compound; space group; system; functional; remark; total magnetic moment per atom [Bohr magnetons per atom]
CrRh2Te4; C2/m; -; DFT (PBEsol); -; 0.45
NbMnNiAl; F-43m; keeping the NbMnIrAl lattice; DFT (r2SCAN); -; 0.72
HfFe2Al; Fm-3m; -; TM; -; 0.22
PbTi2RuO6; Fm-3m; at 8 GPa; DFT-LDA; -; 0.40
RbMgCrCl6; P312; opposite spins on successive (10-11) layers; B3LYP; -; 0.00
Co2Ag2CuIr; C2/m; -; DFT-LDA; -; 0.67
CoNiCu; P4/nmm; -; rMGGAC; doubtful: the run may have ended in a false, metastable or unconverged electronic or spin state; 0.83
Ca3MnN3; Cmcm; -; DFT (r2SCAN); not the ground state; 0.29
Ca2CoAu3; C2/m; -; DFT (r2SCAN); -; 0.00
MnZrO3; R3c; biaxially strained by +1.5% in the (0001) plane; DFT (PBEsol); -; 0.00
Mn6Si3Ge; R3m; at 3 GPa; DFT (r2SCAN); -; 1.05
FeBi2PbO6; R3; -; hybrid DFT (HSE06); -; 0.20